We ran rev-vdW-DF2//r2SCAN+rVV10 on the reaction [C5H7O2]* + Hf(NEtMe)4 → NEtMe* + [C5H7O2]Hf(NEtMe)3* (Hf(NEtMe)4 = tetrakis(ethylmethylamido)hafnium) at a full inhibitor layer of acetylacetone (enol) (bound by Hacac → C5H7O2* + ½ H2; 2.7 per nm²), less one molecule per cell, on clean Cu(111) (surface cell area 1.48 nm²) (remark: not checked against measurements; from a constrained structure, not a true saddle) and found that its ETS − E(separated reactants) is -0.77 eV and its activation energy from the adsorbed state is 0.20 eV.
We ran r2SCAN ΔSCF on r2SCAN+rVV10 geometries on a C atom (bonded to 2 H, C and S) of intact adsorbed BuSH on hydroxylated monoclinic HfO2(-111), with 2.3 terminal OH and 2.3 bridging OH per nm² (coverage 0.76 per nm²) (remark: its lab check passed, but had no case like this) and found that its C 1s core ionization energy (relative to the vacuum level of the surface with no adsorbate, calibrated using one experimental peak) is 290.51 eV.
We ran transition-state theory on optB88-vdW//r2SCAN+rVV10 on the reaction [C4H9O3P]H* + MoO2Cl2 → [C4H9O3P]MoO2Cl* + HCl at a full inhibitor layer of butylphosphonic acid (bound by BuPO3H2 + OH* → PC4H10O3* + H2O; 3.4 per nm²), less one molecule per cell, on non-crystalline SiO₂ with 4.1 surface OH groups per square nanometer (cell footprint 1.45 nm², gas pressure set to 10 Pa) (remark: not checked against measurements; a chelated product may be lower; one patch of a glass that a learned potential made; the slab has a lower form; with estimated vibrations) and found that its activation energy from the local Arrhenius slope for gaseous product desorption at 400 °C is 0.42 eV and its log10 k_des (k_des in s⁻¹) for the gaseous product at 400 °C is 11.9.
We ran r2SCAN on a free-standing (110) nanofilm (thickness 0.67 nm) of rhodium [#225] (5 atomic planes, ordered array of 9.8 F adatoms per nm² on the upper surface, at 300 K, current flow in the [11̄0] direction, resolved by projecting onto atom-centered spheres) (remark: magnetic here, unlike the bulk, perhaps spuriously; functionals differ widely on its moments) and found that its ballistic conductance projected onto the F adsorbate, normalized to the total is 2.3 %, its relative contribution of atomic layer 1 from the top to the ballistic conductance is 20.8 %, its relative contribution of atomic layer 2 from the top to the ballistic conductance is 24.5 %, its relative contribution of atomic layer 3 from the top to the ballistic conductance is 16.8 %, its relative contribution of atomic layer 4 from the top to the ballistic conductance is 18.6 % and its relative contribution of atomic layer 5 from the top to the ballistic conductance is 17.0 %.